Computed values

We ran DFT (r2SCAN) on a random alloy of Cr0.25Ti0.75B2 (space group P6/mmm) and found that its mixing energy is 24.7 meV/atom, its interaction parameter is 0.395 eV per shared site, its density is 4.68 g/cm³ and its volume above Vegard's law is 0.0 %. When a random alloy of Zr0.25Hf0.75CuSi2 (space group P4/nmm) is calculated with DFT (r2SCAN), the mixing energy is 0.3 meV/atom, the interaction parameter is 0.006 eV per shared site, the density is 7.57 g/cm³ and the volume above Vegard's law is -0.1 %. We ran DFT (r2SCAN) on a random solid solution of Co2FeAl0.25Si0.75 (space group #225) and found that its mixing energy is -14.1 meV/atom, its interaction parameter is -0.300 eV per shared site, its net spin moment is 1.44 μB/atom, its density is 7.57 g/cm³ and its volume above Vegard's law is -0.1 %. When a random solid solution of LaV0.125Y0.875O3 (space group #62) is calculated with r2SCAN+U, the mixing energy is 16.3 meV/atom, the interaction parameter is 0.745 eV per shared site, the density is 6.04 g/cm³ and the volume above Vegard's law is 0.3 %. We ran DFT (r2SCAN) on a random solid solution of La0.9Y0.1NbO4 (space group #15) and found that its mixing energy is 3.5 meV/atom, its interaction parameter is 0.235 eV per shared site, its density is 5.82 g/cm³ and its volume above Vegard's law is 0.0 %. We ran r2SCAN+rVV10 on a random solid solution of CdZnTe (74.3% Cd) (space group #216) and found that its mixing energy is 6.8 meV/atom, its interaction parameter is 0.071 eV per shared site, its density is 5.77 g/cm³ and its volume above Vegard's law is -0.3 %. We ran DFT (r2SCAN) on a random alloy of Ir0.492Au0.508 (space group Fm-3m) and found that its mixing energy is 355.0 meV/atom, its interaction parameter is 1.420 eV per shared site, its density is 20.41 g/cm³ and its volume above Vegard's law is 0.0 %. When a random solid solution of Ge0.75Ag0.25S (space group #62) is calculated with r2SCAN+rVV10 (remark: The cell didn't keep the structure that is given, since its atoms moved up to 1.5 Å from their sites and it was strained by 4%, so its values are those of a distorted form), the mixing energy is 16.8 meV/atom, the interaction parameter is 0.179 eV per shared site, the density is 4.34 g/cm³ and the volume above Vegard's law is 7.3 %. When a random solid solution of CaSrO (36.9% Ca) (space group #225) is calculated with DFT (r2SCAN), the mixing energy is 29.1 meV/atom, the interaction parameter is 0.250 eV per shared site, the density is 4.49 g/cm³ and the volume above Vegard's law is 0.4 %. We ran r2SCAN+U on a random solid solution of V0.75Rh0.25O2 (space group #51) (remark: The cell didn't keep the structure that is given, since the atoms of one kind of site moved 0.17 Å together, so its values are those of a distorted form) and found that its mixing energy is 2.7 meV/atom, its interaction parameter is 0.043 eV per shared site, its net spin moment is 0.25 μB/atom, its density is 5.30 g/cm³ and its volume above Vegard's law is 0.2 %. When a random solid solution of Ni0.5Mg0.5O (space group #225) is calculated with r2SCAN+U, the mixing energy is -7.2 meV/atom, the interaction parameter is -0.058 eV per shared site, the density is 5.19 g/cm³ and the volume above Vegard's law is -0.1 %. When a random solid solution of Ti(Te0.2425S0.7575)2 (space group #164) is calculated with r2SCAN+rVV10, the mixing energy is 11.6 meV/atom, the interaction parameter is 0.095 eV per shared site, the density is 4.03 g/cm³ and the volume above Vegard's law is 3.4 %. We ran DFT (r2SCAN) on a random solid solution of Sc0.75Y0.25Al3 (space group #221) and found that its mixing energy is 6.7 meV/atom, its interaction parameter is 0.144 eV per shared site, its density is 3.23 g/cm³ and its volume above Vegard's law is 0.1 %. We ran DFT (r2SCAN) on a random solid solution of CuIn0.75Ga0.25Se2 (space group #122) and found that its mixing energy is 3.7 meV/atom, its interaction parameter is 0.080 eV per shared site, its density is 5.66 g/cm³ and its volume above Vegard's law is 0.0 %. We ran r2SCAN+rVV10 on a random solid solution of In0.733Ca0.267Te (space group #225) and found that its mixing energy is 52.3 meV/atom, its interaction parameter is 0.535 eV per shared site, its density is 6.05 g/cm³ and its volume above Vegard's law is 1.0 %. We ran DFT (r2SCAN) on a random solid solution of Cu2Mg0.25Mn0.75SiSe4 (space group #31) and found that its mixing energy is 0.1 meV/atom, its interaction parameter is 0.006 eV per shared site, its net spin moment is 0.00 μB/atom, its density is 4.95 g/cm³ and its volume above Vegard's law is -0.1 %. We ran DFT (r2SCAN) on a random solid solution of GdAl0.5Ga0.5O3 (space group #62) and found that its mixing energy is 6.5 meV/atom, its interaction parameter is 0.131 eV per shared site, its net spin moment is 0.00 μB/atom, its density is 7.79 g/cm³ and its volume above Vegard's law is 0.2 %. When a random solid solution of CdSeTe (10% Te) (space group #186) is calculated with r2SCAN+rVV10, the mixing energy is 3.9 meV/atom, the interaction parameter is 0.087 eV per shared site, the density is 5.62 g/cm³ and the volume above Vegard's law is -0.1 %. When a random solid solution of BaCaCuO3 (space group #71) is calculated with DFT (r2SCAN), the mixing energy is 55.0 meV/atom, the interaction parameter is 0.660 eV per shared site, the net spin moment is 0.00 μB/atom, the density is 5.41 g/cm³ and the volume above Vegard's law is 1.3 %. We ran DFT (r2SCAN) on a random alloy of Nb5Ge2.25Ga0.75 (space group I4/mcm) and found that its mixing energy is -7.0 meV/atom, its interaction parameter is -0.099 eV per shared site, its density is 8.46 g/cm³ and its volume above Vegard's law is -0.1 %. We ran DFT (r2SCAN) on a random alloy of MgAl1.5Rh0.5O4 (space group Fd-3m) and found that its mixing energy is -4.1 meV/atom, its interaction parameter is -0.077 eV per shared site, its density is 4.34 g/cm³ and its volume above Vegard's law is 0.0 %. We ran DFT (r2SCAN) on a random solid solution of In0.625Rh0.375N (space group #186) (remark: The cell didn't keep the structure that is given, since its atoms lie 0.29 Å (rms) from their sites, so its values are those of a distorted form) and found that its mixing energy is 189.7 meV/atom, its interaction parameter is 1.619 eV per shared site, its density is 7.29 g/cm³ and its volume above Vegard's law is -0.1 %. We ran r2SCAN+rVV10 on a random alloy of PbTe0.629S0.371 (space group Fm-3m) and found that its mixing energy is 33.3 meV/atom, its interaction parameter is 0.286 eV per shared site, its density is 7.93 g/cm³ and its volume above Vegard's law is 0.9 %. We ran DFT (r2SCAN) on a random solid solution of Cu1.083Ag1.917PSe4 (space group #31) and found that its mixing energy is 11.2 meV/atom, its interaction parameter is 0.130 eV per shared site, its density is 5.64 g/cm³ and its volume above Vegard's law is 0.2 %.